Simulation summary

Pt(MeCp)Me3 adsorbed on TiN(111), with a full layer of O in the places of the next N, and H on one O in three, 1.08 intact molecules per nm²
functional: r2SCAN+rVV10
remark: not checked against measurements; an idealized termination
electronic adsorption energy ΔE_ads, exothermic negative: -0.91 eV

tBuNH2 adsorbed on α-quartz SiO2(0001) with 9.7 geminal silanols per nm², 0.70 intact molecules per nm²
functional: ωB97M-V//r2SCAN+rVV10
remark: the same calculation in r2SCAN+rVV10 missed its lab check
electronic adsorption energy ΔE_ads, exothermic negative: -0.70 eV

AlMe2Cl adsorbed on amorphous HfO2 with 6.7 OH per nm², 0.84 intact molecules per nm²
functional: ωB97M-V//r2SCAN+rVV10
remark: not checked against measurements; one small patch, and a learned potential made the glass; counts from the monomer, though the vapour can be largely dimers
electronic adsorption energy ΔE_ads, exothermic negative: -2.12 eV

adsorption structure of ClF3 on bare, non-hydroxylated β-Ga2O3(010), 0.73 intact molecules per nm²
functional: RPBE-D3//r2SCAN+rVV10
remark: not checked against measurements; the surface is metastable, as it has a lower form; at best metastable, as a reacted form is lower in r2SCAN+rVV10
electronic adsorption energy ΔE_ads, exothermic negative: -0.75 eV

ZnEt2 adsorbed on a free monolayer of WSe2, coverage 0.66 per nm², intact
functional: r2SCAN+rVV10
remark: not checked against measurements
electronic adsorption energy ΔE_ads, exothermic negative: -0.51 eV

Al(CH3)2Cl adsorbed on Rh(211)
functional: r2SCAN+rVV10//rev-vdW-DF2
remark: the same calculation in rev-vdW-DF2 missed its lab check; some starts fell apart, so it may be short-lived; the slab's lower magnetic state isn't used
adsorbate binding energy (negative = attractive): -2.88 eV
formation energy referenced to solid Al and gas-phase CH4, HCl and H2: -2.65 eV

SiMe3Cl adsorbed on hydroxylated α-Al2O3(0001), with 15.3 bridging OH per nm², 0.73 intact molecules per nm²
functional: RPA@PBEsol//r2SCAN+rVV10
remark: not checked against measurements
electronic adsorption energy ΔE_ads, exothermic negative: -0.35 eV

trisilylamine adsorbed on bare anatase TiO2(101), 0.86 intact molecules per nm²
functional: HSE06-D3//r2SCAN+rVV10
remark: not checked against measurements; at best metastable, as a reacted form is lower in r2SCAN+rVV10
electronic adsorption energy ΔE_ads, exothermic negative: -1.17 eV